DFT results

MACE-MPA-0 (machine-learned potential) gives Bi2 Na1 O6 Sc1 (space group R3) a volume of 14.5 Å³ per atom.

SevenNet-0+D3(BJ) (machine-learned potential) gives Cl1 H1 O1 Th1 (space group R-3m) a volume of 16.5 Å³ per atom.

DFT (PBEsol) gives Cd1 Mg3 O4 (space group R-3m) a volume of 10.3 Å³ per atom.

hybrid DFT (HSE06) predicts that LaTeF (space group C2/m) has a volume of 28.7 Å³ per atom.

MACE-MPA-0 (machine-learned potential) predicts that Ge1 Ta2 W3 (space group R-3m) has a volume of 16.8 Å³ per atom.

DFT (r2SCAN) predicts that Mg1 Te4 Zn3 (space group P-43m) has a volume of 29.9 Å³ per atom.

DFT (PBEsol) gives Al1 H1 Na1 P1 (space group P63mc) (P = 5 GPa) a volume of 15.4 Å³ per atom.

SevenNet-0 (machine-learned potential) predicts that In1 Pt6 Si1 (space group P4/mmm) has a volume of 15.7 Å³ per atom.

HSEsol predicts that Ba2InGa3 (space group Cm) has a volume of 26.4 Å³ per atom.

DFT-LDA gives Ag2 Ba1 S1 Si1 Te3 (space group Cm) a volume of 27.7 Å³ per atom.

PET-OMAD-S (machine-learned potential) predicts that Al3 Ga2 P2 Sb3 (space group R3m) (P = 1.5 GPa) has a volume of 24.5 Å³ per atom.

r2SCAN+D3(BJ)-ATM predicts that Ag1 Ga1 Zr1 (space group C2/m) has a volume of 18.2 Å³ per atom.